Computed values

With r²SCAN+rVV10, we obtain for Rb2MnSiS4 (Fddd) a hole mass (along a) of 5.3 m_e and a hole mass (along b) of 7.8 m_e.

Calculations on ZnIBr (Ima2) with r²SCAN+rVV10 yield a hole mass (along b) of 1.1 m_e, a hole mass (along c) of 1.6 m_e and a hole mass (along a) of 1.7 m_e.

With r²SCAN+rVV10, we obtain for Ge3Se2I2 (C2/m) a hole mass (along b) of 0.090 m_e, a hole mass (at 7° from [101]) of 0.35 m_e and a hole mass (at 23° from [10−1]) of 0.98 m_e.

Calculations on Li2FeO3 (C2/m) with r²SCAN+U yield a hole mass (at 10° from [10−1]) of 1.8 m_e, a hole mass (along b) of 11 m_e and a hole mass (at 10° from [101]) of 12 m_e.

With r²SCAN+U, we obtain for Li2CrTiO4 (Pnma) a hole mass (along c) of 3.0 m_e, a hole mass (along b) of 5.6 m_e and a hole mass (along a) of 7.5 m_e.

With r²SCAN+rVV10, we obtain for CaSc2I6 (P-1) a hole mass (along b) of 2.5 m_e.

Calculations on GdAg3Br6 (C2) with r²SCAN+rVV10 yield a hole mass (at 4° from [10−1]) of 0.59 m_e, a hole mass (at 4° from [101]) of 4.3 m_e and a hole mass (along b) of 6.6 m_e.

Calculations on RbTlSO4 (Cmcm) with r²SCAN yield a hole mass (along c) of 0.75 m_e, a hole mass (along b) of 0.94 m_e and a hole mass (along a) of 6.2 m_e.